Calculated properties

Formula	Space group	Method	Result	observed
TiOBr2	C2/m	r²SCAN+rVV10	density 4.30 g/cm³; formation energy with respect to competing phases 5 meV atom⁻¹; E_coh 4.78 eV/atom	TiOBr2 (phase not stated): density = 3.42 g/cm³ (293 K)
monoclinic barium gallate	P21	r2SCAN	density 5.12 g/cm³; formation energy with respect to competing phases 7 meV atom⁻¹; E_coh 5.17 eV/atom	-
rock-salt PaAs	-	r2SCAN	density 10.52 g/cm³; formation energy with respect to competing phases -170 meV atom⁻¹; E_coh 5.83 eV/atom; D(EF) 0.82 per eV per atom	-
hexagonal NiLa2I	P63/mmc	r²SCAN+rVV10	density 6.25 g/cm³; E_coh 4.52 eV/atom; D(EF) 0.79 per eV per atom	-
ThAlCN	P63mc	r²SCAN+rVV10	density 7.71 g/cm³; formation energy with respect to competing phases 152 meV atom⁻¹; E_coh 6.59 eV/atom	-
tetragonal ZnCuAgBr4	I-4	r2SCAN	density 4.78 g/cm³; formation energy with respect to competing phases 20 meV atom⁻¹; E_coh 2.60 eV/atom	-
HfNF	Pmmn	r²SCAN+D4	density 8.96 g/cm³	-
monoclinic lithium indium molybdate	C2/c	r2SCAN	density 5.33 g/cm³; formation energy with respect to competing phases 5 meV atom⁻¹; E_coh 5.29 eV/atom	LiInMo2O8 (phase not stated): density = 4.21 g/cm³ (single crystal)
tetragonal ScBi2O4Cl	P4/mmm	r2SCAN	density 7.40 g/cm³; formation energy with respect to competing phases 20 meV atom⁻¹; E_coh 4.77 eV/atom	-
monoclinic In2Ca3O6	C2	r2SCAN	density 4.80 g/cm³; E_coh 5.11 eV/atom	-
orthorhombic diphosphorus pentoxide	Fdd2	r2SCAN	density 2.66 g/cm³; formation energy with respect to competing phases 7 meV atom⁻¹; E_coh 5.11 eV/atom	density = 2900 kg/m³ (three-dimensional framework form); P4O10 (phase not stated): cohesive energy = 1612.8 kcal/mol (crystalline, atomization enthalpy at 298 K, thermochemical enthalpies)
hexagonal Mg2Sc	P63/mmc	r2SCAN	density 2.18 g/cm³; E_coh 2.44 eV/atom; D(EF) 1.014 per eV per atom	-
cubic thorium monophosphide	Fm-3m	r²SCAN+rVV10	density 8.72 g/cm³; formation energy with respect to competing phases -301 meV atom⁻¹; E_coh 6.69 eV/atom; D(EF) 0.59 per eV per atom	density = 8.81 g/cm³ (cubic), cohesive energy = 1270 kJ/mol (heats of formation)
BaPtGe	P213	r2SCAN	density 8.59 g/cm³; formation energy with respect to competing phases -177 meV atom⁻¹; E_coh 4.89 eV/atom; D(EF) 0.21 per eV per atom	-
DyZrGa6	Fm-3m	BEEF-vdW	density 7.41 g/cm³; D(EF) 0.30 per eV per atom	-
tetragonal La4CsSb2	P4/mmm	PBE	density 5.40 g/cm³; formation energy with respect to competing phases 150 meV atom⁻¹; E_coh 3.92 eV/atom; D(EF) 1.26 per eV per atom	-
rhombohedral YTlSe2	R-3m	r²SCAN+rVV10	density 6.54 g/cm³; formation energy with respect to competing phases -58 meV atom⁻¹; E_coh 4.63 eV/atom	YTlSe2 (monoclinic): density = 6.34 g/cm³ (X-ray)
Pt2Ga2Sn	P63/mmc	r2SCAN	density 11.62 g/cm³; formation energy with respect to competing phases -13 meV atom⁻¹; E_coh 4.69 eV/atom; D(EF) 0.28 per eV per atom	-
trigonal PtLu2	P-3m1	r2SCAN	density 10.92 g/cm³; E_coh 5.56 eV/atom; D(EF) 0.491 per eV per atom	-
Ag2ZnSiO4	I-4	r²SCAN+rVV10	density 6.08 g/cm³; formation energy with respect to competing phases 8 meV atom⁻¹; E_coh 4.66 eV/atom	-
tetragonal CuLiSe	P4/nmm	r2SCAN	density 5.24 g/cm³; formation energy with respect to competing phases 29 meV atom⁻¹; E_coh 3.43 eV/atom	-
trigonal Ga3Ni2Co	P-3m1	r2SCAN	density 8.91 g/cm³; formation energy with respect to competing phases 59 meV atom⁻¹; E_coh 4.05 eV/atom; D(EF) 0.34 per eV per atom	-
2H-barium nickelate	P63/mmc	r²SCAN+U	density 6.13 g/cm³; formation energy with respect to competing phases -70 meV atom⁻¹	-
C15 Mg2Th	-	r2SCAN	density 5.95 g/cm³; E_coh 3.12 eV/atom; D(EF) 0.842 per eV per atom	-